* gaseous MoH(CO)4, name: tetracarbonylhydridomolybdenum: r2SCAN-D4//ωB97X-D3(BJ) (remark: not checked against measurements) IP_vert 8.19 eV, IP_ad 7.48 eV, vertical electron affinity (VEA) 2.18 eV, adiabatic electron affinity Eea 3.06 eV, VDE (anion) 3.32 eV
* the gas-phase dissociative electron attachment e⁻ + WO2Me2 → W(O)Me2 + O⁻: ωB97M-V//ωB97X-D3(BJ) (remark: not checked against measurements; a ground state's spin is unsure) Eth (thermochemical, 0 K) 6.08 eV
* free-standing Hf0.5Zr0.5O2 slab (parent phase: antipolar orthorhombic Pbca, orientation: (010), cation layers: 6), indexed on a 10.0 × 5.2 × 5.1 Å cell, Hf and Zr in alternate planes, with 5 H2O taken up on each face per 51 Å² cell: r2SCAN+rVV10 (remark: not checked against measurements; some molecules are loosely bound and turn easily; sensitive to the arrangement of H) mean Bader charge of H2O bound to no cations (at the face with the lower vacuum level) -0.02 e
* H-containing amorphous SiOCN (11 at.% H, simulated as Si40O40N18C10H14), reaction Si-C + H2 → Si-H + H-C of one molecule with one Si-C bond, at one 1.93 Å bond picked as typical, with the attacked Si bonded to 1 O, 1 N and 2 C, and the leaving C to 4 Si at angles of 102°, 107° and 113° to the bond: r2SCAN+rVV10 (remark: the glass is a bond-switching model) zero-point energy correction to the pre-reaction complex energy (relative to the free gas and the empty glass) 0.23 eV, ZPE(products) − ZPE(free reactant molecule) − ZPE(empty glass) 0.31 eV
* tungsten (W) (#229), B_i, most stable site, B next to 6 W: r²SCAN B Bader charge -1.19 e, B Bader volume 8.4 Å³
* wurtzite gallium nitride, O_i, charge -1, spin 1/2, about Cs symmetry, nucleus: Ga with 4 N at 1.83 to 1.97 Å, 1.83 Å from the atom with the most spin: HSE (remark: this charge is never the stable one) atomic spin population (Voronoi partitioning) -0.004 electrons, integrated s spin density inside the atomic PAW sphere -0.005 electrons, local p-channel spin population (PAW-sphere projection) -0.007 electrons, d-orbital spin population in the atom's PAW sphere 0.009 electrons
* electron-induced ion-pair dissociation of gaseous ZnCl2(C2H4) into C2H4⁺ and ZnCl2⁻: PBE0-D3(BJ)//ωB97X-D3(BJ) (remark: not checked against measurements) Eth (thermochemical, 0 K) 9.42 eV
* gaseous YEtCl2, name: dichloro(ethyl)yttrium: ωB97M-V//ωB97X-D3(BJ) positive-ion energy change on relaxing from the neutral's geometry -0.92 eV, energy change on anion relaxation after vertical electron attachment (with structural rearrangement) -0.33 eV
* interstitial O in a stack of orthorhombic Hf0.5Zr0.5O2 between TiN(111) electrodes, 2.6 Å inside the electrode from interface 1, 6.3×10¹³ per cm²: LAK (remark: one site in one model; only metastable here; the oxide holds a little charge at the Fermi level; only its sign was checked against measurements) electron barrier shift (positive for an increase in effective work function) -0.01 eV
* near-interface O vacancy with H incorporated in an amorphous Al2O3/bixbyite In2O3(001) stack, 5.2 Å into the amorphous Al2O3 from interface 1: HSE (remark: one site in one model; the defect moves or rebonds away from this site; includes a wider rearrangement of the stack; not checked against measurements) detachment energy of hydrogen as a free atom, with the charge state staying at +1 3.47 eV
* amorphous In-Ga-Zn-O (In:Ga:Zn = 1:4:1), Ga atom (neighbours O at 1.91, 1.94, 1.99, 2.00, 2.01 and 2.33 Å; nearest metal Ga at 2.82 Å), defect-free, quenched sample 1: r²SCAN (remark: not checked against measurements; a learned potential made the glass) Ga 1s BE shift (initial state only) vs. mean Ga BE of the defect-free film -0.23 eV
* R-stacked bilayer MoSe2 halfway between the AbA BcB and AbA CaC stackings, under a vertical pressure of 2 GPa, sites lettered from the bottom, anions in capitals: optB86b-vdW (remark: not checked against measurements; sensitive to the choice of valence shells) total energy (enthalpy under pressure) referenced to AbA BcB stacking 30.17 meV per unit cell, vertical distance between the nearest atomic planes of adjacent layers 3.066 Å
* gas-phase dissociation Zn(OH)(hfac) → Zn(hfac) + OH, hfac: hexafluoroacetylacetonato: r2SCAN-D4//ωB97X-D3(BJ) (remark: not checked against measurements) dissociation energy at 0 K 3.98 eV
* NH2/NH-terminated β-Si3N4(0001) with 6.0 NH2 nm⁻² and 6.0 NH nm⁻², Xe atom (no bond to the surface) of reacted XeF2 (split into Xe (with no bond to the surface), F (with no bond to the surface) and F (on Si)), coverage 0.67 per nm²: PBEsol ΔSCF on r2SCAN+rVV10 geometries (remark: not checked against measurements; other products may be lower) Xe 3d5/2 CLS relative to Xe coordinated to 2 F in an isolated XeF2 molecule -5.20 eV
* Si(110) surface with each topmost Si atom bonded to one F atom, etch step (*Si)(*SiF)SiF2 + H(g) → (*Si)SiHF2 + *SiF• (H• breaking the Si-Si chain bond; once the site has reacted with 1 F2), 1.25 nm² cell: RPBE//r2SCAN+rVV10 (remark: not checked against measurements) relative energy of the product (separated reactants = 0) -1.00 eV
* reaction Ru(C6H6)(tmm)(g) + 11/2 O2(g) → Ru(s) + C6H6(g) + 4 CO2(g) + 3 H2O(g), tmm: trimethylenemethane: r2SCAN+rVV10//rev-vdW-DF2 (remark: this method missed its lab check, putting depositions too far uphill) electronic contribution to the reaction energy -24.38 eV, ΔG_rxn (200 °C, each gas at 1 bar) -25.14 eV, ΔG_rxn (300 °C, each gas at 1 bar) -25.33 eV, ΔG_rxn (400 °C, each gas at 1 bar) -25.52 eV